compound	case	method	remark	P interstitial/interstitialcy migration energy, [1̄01] direction [eV]	P interstitial/interstitialcy migration energy, [12̄1] direction [eV]
interphase-boundary diffusion of P along coincidence-matched Ir(111)/O-terminated α-quartz SiO₂(0001)	domain-matched at 13:4 surface unit cells, 13.9° twist, SiO₂ carrying strains of -0.4% and -0.4%	RPBE	the same calculation in r2SCAN missed its lab check; an idealized interface; metastable, as the host can rebuild around the defect	1.57	1.57